Simulation summary

* (2×1) phase of H-covered Si(001), reaction SiHSiH3(g) + H* → SiH2(SiH3)* (insertion in a surface bond) at a surface Si atom, 2.36 nm² cell: r2SCAN+rVV10 (remark: not checked against measurements; no saddle was found) activation energy relative to the initial point of the path 0.00 eV
* pristine Cu(111), band of the in-plane vibration of H bonded to three Cu (2 modes per cell) at the reacting site after the step EtSH → SEt* + H* (EtSH dissociates at a bond to H), 0.9 nm² cell: PBEsol (remark: not checked against measurements; the product may have lower forms) IIR per cell (E ⊥ surface) 0.2 km/mol
* C [Fd-3m], S on C's site, charge 0, atom: S with 4 C at 1.71 to 1.74 Å, part of the defect: r2SCAN ΔSCF (remark: such values missed their lab check, which had only other elements) S 2p binding energy minus that of sulfur substituting for carbon in charge state +2 -5.10 eV, S 2p BE shift due to initial-state effects, relative to the S-on-C defect at q = +2 -4.97 eV, S 2p XPS shift due to final-state effects (referenced to sulfur substituting for carbon in the +2 charge state) -0.13 eV
* Al in place of one Si atom 5.0 Å below the Ni/Si-terminated NiSi(010) surface, axes b < a < c: rev-vdW-DF2 (remark: this method missed its lab check on pure metals) substitutional formation energy E_form (Al supplied by solid aluminum, Si removed to solid silicon) -0.04 eV
* H at an interstitial site in amorphous InGaZnO4 formed by cooling at 3 K/ps, 168-atom sample no. 4: HSE06 (relaxed in HSE06) + transition-state theory with r2SCAN prefactors (remark: a learned potential made the glass; the activation energy is too high, to judge by measurements) activation energy Ea for diffusion of the defect with charge +1 between 100 and 400 °C 1.22 eV, log10 of the pre-exponential factor of the diffusion coefficient in cm²/s, q = +1, from 100 to 400 °C -1.3
* La_Hf + V_O complex at the (100)-plane 180° domain wall in Pca2₁ orthorhombic HfO2, with the tetragonal pattern kept and the polar layers in register, charge +1, defect at (0.5, 0, 0.5) and (0.25, -0.25, 0.75) of the non-polar parent's cell, 3-fold O site, one defect per 51 Å² of wall: LDA on r2SCAN+rVV10 geometries (remark: not checked against measurements; the defect's form is only metastable; uncorrected for its images' field, which can attract the wall; the defect changes its form as the wall passes) magnitude of the energy change of the defect from one domain to the other 0.551 eV
* clean (100) surface of TiN, reaction Ru(EtCp)2 → C14H17Ru* + H* (by C-H scission, on the surface's metal atoms; Ru(EtCp)2 = bis(ethylcyclopentadienyl)ruthenium) at a full inhibitor layer of hexanethiol (bound by HexSH → C6H13S* + ½ H2; 5.6 per nm²), 1.78 nm² cell, gas at 10 Pa: transition-state theory on rev-vdW-DF2//r2SCAN+rVV10 (remark: not checked against measurements; from a constrained structure, not a true saddle; with estimated vibrations) log10 γ (γ = reaction probability per collision) at 250 °C -69.6
* reaction Ti(CH3CH(CH2)O)(CH3CH(CH3)O)* → Ti(CH3CH(CH3)O)* + CH3CH(CH2)O* on Si/Ti-terminated C54-TiSi2(131) (axes a < b < c): r2SCAN+rVV10//rev-vdW-DF2 (remark: the same calculation in rev-vdW-DF2 missed its lab check; the barrier may be too low, as DFT didn't follow the whole path) reaction barrier measured from the adsorbed reactant 1.76 eV
* orthorhombic Si2N2O [Cmc2_1, No. 36], oxygen divacancy (V_O–V_O), charge +1, spin 1/2, about Cs symmetry, nucleus: N with 3 Si at 1.69 to 1.78 Å, 1.69 Å from the atom with the most spin, mean of 2 alike: r2SCAN on HSE06 geometries (remark: this charge is never the stable one) CQ(¹⁴N) -2.10 MHz, Voronoi spin population of the atom 0.060 electrons
* OH-terminated m-HfO2(-111) (terminal OH: 2.3 nm⁻², bridging OH: 2.3 nm⁻²), surface Hf atom (bonded to 6 O, and to O of the adsorbate; 1.8 Å below the adsorbate-free surface's top heavy atom; one of 2 alike) beside reacted hexafluoroacetylacetone (enol) (split into C5HF6O2 (on Hf) and H (on O)), coverage 0.76 per nm²: r2SCAN on r2SCAN+rVV10 geometries (remark: other products may be lower) Q_Bader of Hf (ground state) 2.69 e, q_Bader(Hf) with the core hole (hole charge included) 2.84 e, range (max − min) of Hf 4f7/2 shifts over like atoms in the initial-state approximation 0.06 eV
* monoclinic AuAl [P2_1/m, No. 11], vacancy on the Al sublattice (V_Al), the 2e Al site whose nearest neighbor is Au at 2.61 Å, cell with β = 92°: PBEsol + dilute-defect thermodynamics (remark: not checked against measurements) E_f,eff (low T, stoichiometric composition) 1.05 eV
* cubic W [Pm-3n, No. 223], O–vacancy complex, the lowest of the inequivalent W sites, O next to 4 W, including the vacancy's formation, O taken from H2O with release of H2: PBEsol on rescaled r2SCAN geometries (remark: not checked against measurements) solution energy E_sol excluding zero-point energy 4.21 eV, E_sol incl. r2SCAN ZPE 3.99 eV